Calculated properties

When ZrCuAl in P-6m2 is calculated with r2SCAN (remark: doubtful: two programs disagree under PBEsol), the mean nearest-neighbor separation is 2.586 Å and the lattice constant c is 6.581 Å.

We ran MACE-MPA-0 (machine-learned potential) on W$_2$MnCo$_3$Ga$_2$ in I4mm (remark: doubtful: the cell and its end members may not have kept one structure) and found that its ΔE$_{mix}$ vs. P4/mmm WCo$_2$Ga and P4/mmm WMn$_2$Ga is 21.14 meV per atom.

When WV$_3$N$_4$ in P3m1 is calculated with MS0, the E$_f$ is -0.60 eV/atom.

We ran rev-vdW-DF2 on Ir$_2$ZnAl in P4/mmm and found that its volume is 13.7 Å³ per atom.

We ran PBEsol on LiAuTe in F-43m and found that its Hill-averaged Poisson ratio is 0.359, its v$_L$ (polycrystal) is 3.255 km/s, its aggregate shear-wave velocity V$_S$ is 1.528 km/s and its Debye characteristic temperature from elastic data is 183.0 K.

When hexagonal tantalum diboride is calculated with PBEsol, the mean density of states in a window of roughly ±0.4 eV centred on E$_F$ is 0.330 states/eV per atom, the polarization-averaged intraband plasma energy is 9.225 eV, the bare in-plane plasma frequency ω$_p$,ab is 9.113 eV, the unscreened plasma frequency along c is 9.446 eV, the orientationally averaged ρλ figure of merit is 5.703 10⁻¹⁶ Ω m² and the basal-plane resistivity scaling figure of merit (ρ$_{0λ}$) is 5.776 10⁻¹⁶ Ω m².

We ran SOGGA on Hg$_4$CdSe$_2$Te$_3$ in Imm2 and found that its volume is 31.7 Å³ per atom.

When Cd$_3$As$_2$O$_8$ in P-1 is calculated with PBEsol (remark: without LO-TO splitting), the top zone-centre optical mode is 809 cm^-1.

When TiNi$_2$Ga in P4/mmm is calculated with vdW-DF-C09, the mean density of states in a window of roughly ±0.2 eV centred on E$_F$ is 0.764 states/eV per atom and the mean Fermi velocity ⟨v$_F$⟩ is 2.711 10⁵ m/s.

We ran SevenNet-l3i5 (machine-learned potential) on MgLaCoAl2 in P4/mmm and found that its B$_0$ is 76 GPa.

When GeSi$_2$ in Imma (uniaxially strained by -1% along [010]) is calculated with PBEsol, the E$_{strained}$ − E$_{unstrained}$ is 1.016 meV per atom and the uniaxial tensile stress (negative in compression) is -1.524 GPa.

When SnMg$_3$SeTe$_3$ in Pmm2 is calculated with r²SCAN+rVV10, the E$_f$ is -0.80 eV/atom.

When Nb2PtS4Se2 in P3m1 is calculated with rVV10, the mean density of states in a window of roughly ±0.2 eV centred on E$_F$ is 0.536 states/eV per atom, the G$_{VRH}$ is 26.41 GPa, the modulus of elasticity (Hill average) is 66.36 GPa, the elastic stiffness constant C$_{11}$ is 135.1 GPa, the elastic stiffness constant C$_{12}$ is 36.83 GPa and the elastic stiffness constant C$_{13}$ is 19.71 GPa.

When Sc$_4$S in R-3m is calculated with LDA, the lowest optical-branch frequency at the BZ center (negative for an imaginary mode) is 77.29 cm^-1.

When Y$_3$GaSe$_2$ in Immm (+2% (001) biaxial strain) is calculated with PBEsol (remark: without LO-TO splitting), the top zone-centre optical mode is 207 cm^-1.

We ran SevenNet-l3i5 (machine-learned potential) on TiCo2In in Fm-3m (on the lattice of HfCo2In) (remark: without LO-TO splitting) and found that its top zone-centre optical mode is 174 cm^-1.